Computed values

formula  space group  theory  result
ordered AlP₀.₆₂₅Sb₀.₃₇₅  Pm, No. 6  HSE  distance from antimony to the closest atom in its first coordination shell 2.584 Å; distance from antimony to the furthest atom in its first coordination sphere 2.667 Å
Sb2SSeTe  P21/m  r²SCAN+D3(BJ)  distance from antimony to the closest atom in its first coordination shell 2.529 Å